Simulation summary

Ti3NbPt12 (P4/mmm), neutral interstitial helium (He_i), 32-atom cell, from the pure elements; PBEsol; energy of formation 4.12 eV
TiV2Sn (P42/mmc), neutral antisite tin on the titanium sublattice (Sn_Ti), 32-atom cell, from the pure elements; r²SCAN+D3(BJ)+SOC; energy of formation 1.10 eV
Ga7P2As4Sb (Cm), neutral antisite phosphorus on the gallium sublattice (P_Ga) (site 7 of 7), 42-atom cell, from the pure elements; LDA (remark: doubtful: it includes the strain energy of another functional's geometry); energy of formation 2.34 eV
CaPd2Ag4 (I4/mmm), neutral Pd vacancy, 28-atom cell, from the pure elements; optB86b-vdW (remark: doubtful: it includes the strain energy of another functional's geometry); energy of formation 1.54 eV
Ca2PtO4 (Pbam), neutral antisite platinum on the calcium sublattice (Pt_Ca), 28-atom cell, from the pure elements; LDA (remark: doubtful: it includes the strain energy of another functional's geometry); energy of formation 6.73 eV
HfRh2Zn (Fm-3m), neutral zinc vacancy (V_Zn), 32-atom cell, from the pure elements; PET-OMat-S (machine-learned potential); energy of formation 2.37 eV
LaSc2Zn (P4/mmm), neutral zinc vacancy (V_Zn), 32-atom cell, from the pure elements; r²SCAN+D3(BJ); energy of formation 1.93 eV
YPd5Te (P4/mmm), neutral yttrium vacancy (V_Y), 28-atom cell, from the pure elements; HSE06 (remark: doubtful: it includes the strain energy of another functional's geometry); energy of formation 4.95 eV
La8SnSb3Te4 (R-3m), neutral lanthanum vacancy (V_La) (next to 3 Sb and 3 Te), 32-atom cell, from the pure elements; r²SCAN+D3(BJ)-ATM; energy of formation 3.28 eV
Nb2RhAl3 (P63/mmc), neutral antisite rhodium on the aluminum sublattice (Rh_Al), 36-atom cell, from the pure elements; r²SCAN; energy of formation 0.47 eV
SnSi5 (Cmc21), neutral interstitial lithium (Li_i), 36-atom cell, Sn-rich; r²SCAN+SOC (remark: doubtful: it includes the strain energy of another functional's geometry); energy of formation -0.11 eV
Ga5AlPAs5 (Cm), neutral arsenic vacancy (V_As) (site 4 of 5), 36-atom cell, from the pure elements; GAM (remark: doubtful: it includes the strain energy of another functional's geometry); energy of formation 2.62 eV
Mg2Co3Ga (R-3m), neutral antisite gallium on the cobalt sublattice (Ga_Co), 24-atom cell, from the pure elements; TM (remark: doubtful: it includes the strain energy of another functional's geometry); energy of formation -0.50 eV
Fe4TiSi3 (P4/mmm), neutral antisite silicon on the titanium sublattice (Si_Ti), 32-atom cell, from the pure elements; PET-OMAD-S (machine-learned potential); energy of formation 0.78 eV
Hg4SSeTe2 (I-42m), neutral mercury vacancy (V_Hg), 32-atom cell, from the pure elements; PET-OMAD-S (machine-learned potential); energy of formation 1.49 eV
HfTiTe4 (P-3m1), neutral tellurium vacancy (V_Te) (site 1 of 4), 36-atom cell, from the pure elements; r²SCAN+D3(BJ); energy of formation 2.33 eV